Computed values

Formula & Symmetry & System & Functional & Lowest empty d level relative to the conduction band minimum (G0W0 on top of r²SCAN) [eV] \\
\hline
PbMn2O6 & P-31m & start: r²SCAN & spin-polarised G0W0@r²SCAN & 0.00 \\
Mn(SeO3)(SeO4) & P-3 & start: r²SCAN & spin-polarised G0W0@r²SCAN & 0.00 \\
Cr2O2(TeO3) & P-1 & start: r²SCAN & spin-polarised G0W0@r²SCAN & 0.00 \\
CuF2 & Pnnm & start: r²SCAN & spin-polarised G0W0@r²SCAN & 0.00 \\
spinel Ni2GeO4 & - & start: r²SCAN & spin-polarised G0W0@r²SCAN & 0.87 \\
IrB6O12 & R-3 & start: r²SCAN & spin-polarised G0W0@r²SCAN & 0.00 \\